DFT results

additional Ti atom in F-doped silica glass (SiOF) with 7% F, q = +2, average of the lowest-energy sites of the cells by DFT (r2SCAN) (remark: this method missed its lab check; the glass is a bond-switching model) => distance from Ti to its nearest atom 2.18 Å
SiC (F-43m), Ti on Si's site at the C core of the Lomer edge dislocation, Burgers vector 1/2⟨110⟩, line along ⟨110⟩, glide plane (001), core structure: 5/7 ring, one defect per 12.3 Å of line by DFT (r2SCAN) (remark: the crystal between the cell's cores is strongly sheared) => distance from Ti to its nearest atom (at the core, charge 0) 2.04 Å, Löwdin charge of Ti (at the core, charge 0) 1.24 e, distance of its best site from the core's centre (charge 0) 3.1 Å, excess Voronoi volume of its best site in the clean core (charge 0) 19.8 %